At the r²SCAN level, La$_{5}$Nb$_{2}$O$_{12}$ (C2/m, #12) (+0.75% strain applied along the [100] axis) shows a distance from lanthanum to the furthest atom in its first coordination sphere of 2.565 Å and a mean transverse strain ε$_{trans}$ of -0.238 %.
According to r²SCAN, FeGe$_{4}$La$_{2}$Rh (Amm2, #38) ((010)-plane biaxial strain: -0.75%) has a distance from lanthanum to the furthest atom in its first coordination sphere of 3.706 Å and a strain along the (010) plane normal of 0.599 %.
According to r²SCAN, IrLa$_{2}$O$_{6}$Zn (P2$_{1}$/c, #14) (external pressure of 5 GPa) has a distance from lanthanum to the furthest atom in its first coordination sphere of 2.755 Å and a ΔV/V$_{0}$ of -2.751 %.
At the r²SCAN level, La2Rh2PdSn3 (Amm2) (+2% biaxial strain in the (001) plane) shows a distance from lanthanum to the furthest atom in its first coordination sphere of 3.589 Å and a strain along the (001) plane normal of -2.342 %.
At the HSE level, LaAlTiO5 (C2/c) (-3% biaxial strain in the (001) plane) shows a distance from lanthanum to the furthest atom in its first coordination sphere of 2.576 Å and a strain along the (001) plane normal of 1.970 %.
At the r²SCAN level, La2Pd3Au4 (Fmmm) (-1% biaxial strain in the (100) plane) shows a distance from lanthanum to the furthest atom in its first coordination sphere of 3.617 Å and a strain along the (100) plane normal of 0.865 %.
According to r²SCAN, La3Cu2Ge4 (C2/m) (+1.2% uniaxial strain along [100]) has a distance from lanthanum to the furthest atom in its first coordination sphere of 3.409 Å and a mean transverse strain ε$_{trans}$ of -0.247 %.
At the HSE level, La3AsS3 (P21/m) (+0.8% uniaxial strain along [001]) shows a distance from lanthanum to the furthest atom in its first coordination sphere of 3.182 Å and a mean transverse strain ε$_{trans}$ of -0.214 %.
At the HSE level, LiLa2NbO6 (P21/c) (-2.4% biaxial strain in the (001) plane) shows a distance from lanthanum to the furthest atom in its first coordination sphere of 2.898 Å and a strain along the (001) plane normal of 2.546 %.
According to r²SCAN, LaCe2Sn3Bi6 (C2/m) (+1% uniaxial strain along [010]) has a distance from lanthanum to the furthest atom in its first coordination sphere of 3.583 Å and a mean transverse strain ε$_{trans}$ of -0.335 %.
According to r²SCAN, La4FeCuCo2Ge8 (Cm) (-3% biaxial strain in the (001) plane) has a distance from lanthanum to the furthest atom in its first coordination sphere of 3.771 Å and a strain along the (001) plane normal of 2.398 %.
According to HSE, La3TiO4Cl5 (Pnma) (-1% biaxial strain in the (100) plane) has a distance from lanthanum to the furthest atom in its first coordination sphere of 2.284 Å and a strain along the (100) plane normal of 1.037 %.
At the r²SCAN level, Al$_{3}$LaPd$_{2}$RhY$_{2}$ (Amm2, #38) shows a distance from lanthanum to the furthest atom in its first coordination sphere of 3.374 Å.
At the r²SCAN level, Ca$_{3}$LaRh$_{4}$Sn$_{8}$ (Cm, #8) (external pressure of 3 GPa) shows a distance from lanthanum to the furthest atom in its first coordination sphere of 3.524 Å and a ΔV/V$_{0}$ of -3.627 %.
At the r²SCAN level, La3FeAl2O9 (Cmmm) (-1.6% uniaxial strain along [010]) shows a distance from lanthanum to the furthest atom in its first coordination sphere of 2.715 Å and a mean transverse strain ε$_{trans}$ of 0.390 %.
According to GGA-PBEsol, Ce$_{2}$In$_{2}$La (Imm2, #44) (+0.8% strain applied along the [100] axis) has a distance from lanthanum to the furthest atom in its first coordination sphere of 3.844 Å and a mean transverse strain ε$_{trans}$ of -0.347 %.
According to r²SCAN, As$_{3}$HfLaZn (P2$_{1}$/m, #11) (+1.2% strain applied along the [001] axis) has a distance from lanthanum to the furthest atom in its first coordination sphere of 3.270 Å and a mean transverse strain ε$_{trans}$ of -0.403 %.
At the r²SCAN level, Co$_{2}$In$_{2}$LaY$_{3}$ (Cm, #8) ((001)-plane biaxial strain: -1%) shows a distance from lanthanum to the furthest atom in its first coordination sphere of 2.489 Å and a strain along the (001) plane normal of 0.627 %.
At the GGA-PBEsol level, La4Rh2Cu3Au (Cm) (+2% biaxial strain in the (001) plane) shows a distance from lanthanum to the furthest atom in its first coordination sphere of 3.377 Å and a strain along the (001) plane normal of -2.435 %.
According to r²SCAN, LaNi (Cmcm, #63) has a distance from lanthanum to the furthest atom in its first coordination sphere of 3.237 Å.
At the HSE level, AgAs$_{2}$La$_{2}$O (C2/m, #12) (+0.8% strain applied along the [001] axis) shows a distance from lanthanum to the furthest atom in its first coordination sphere of 2.494 Å and a mean transverse strain ε$_{trans}$ of -0.273 %.